## Sr2Hf7O16 (R-3)
DFT (r2SCAN) results
elongation of the equilibrium shape: 1.35
flatness of the equilibrium shape: 1
share of the equilibrium shape on its main form of face: 87 %
mean surface energy of the equilibrium shape: 1.05 J/m²
formation energy of a 5 nm particle: -3.619 eV per atom
sphericity of the equilibrium shape: 0.83

## Ca3Ir4Ge4 (I-43m)
DFT (r2SCAN) results
elongation of the equilibrium shape: 1
flatness of the equilibrium shape: 1
share of the equilibrium shape on its main form of face: 40 %
mean surface energy of the equilibrium shape: 1.34 J/m²
formation energy of a 5 nm particle: -0.545 eV per atom
sphericity of the equilibrium shape: 0.98

## Zr3C2 (R-3m)
DFT (r2SCAN) results
elongation of the equilibrium shape: 1
flatness of the equilibrium shape: 1.47
mean surface energy of the equilibrium shape: 1.707 J/m²
formation energy of a 5 nm particle: -0.616 eV per atom

## UCd2O5 (C2/c)
DFT (r2SCAN) results
elongation of the equilibrium shape: 1.07
flatness of the equilibrium shape: 1
share of the equilibrium shape on its main form of face: 49 %
mean surface energy of the equilibrium shape: 0.732 J/m²
formation energy of a 5 nm particle: -2.193 eV per atom
sphericity of the equilibrium shape: 0.88

## Sc10Ge3Te3 (P-62m)
DFT (r2SCAN) results
elongation of the equilibrium shape: 1
flatness of the equilibrium shape: 1.131
share of the equilibrium shape on its main form of face: 49 %
mean surface energy of the equilibrium shape: 0.96 J/m²
formation energy of a 5 nm particle: -0.757 eV per atom
sphericity of the equilibrium shape: 0.93

## Ga2BiSe4 (P4/nnc)
r2SCAN+rVV10 results
elongation of the equilibrium shape: 1.691
flatness of the equilibrium shape: 1
share of the equilibrium shape on its main form of face: 34 %
mean surface energy of the equilibrium shape: 0.45 J/m²
formation energy of a 5 nm particle: -0.532 eV per atom
sphericity of the equilibrium shape: 0.92

## Ta3SnS6 (P6_3/mcm)
DFT (r2SCAN) results
elongation of the equilibrium shape: 1
flatness of the equilibrium shape: 5.578
share of the equilibrium shape on its main form of face: 70 %
mean surface energy of the equilibrium shape: 0.40 J/m²

## ThSi2-type YSi2 (I41/amd)
DFT (r2SCAN) results
elongation of the equilibrium shape: 1
flatness of the equilibrium shape: 1.34
share of the equilibrium shape on its main form of face: 55 %
mean surface energy of the equilibrium shape: 0.60 J/m²
formation energy of a 5 nm particle: -0.472 eV per atom
sphericity of the equilibrium shape: 0.91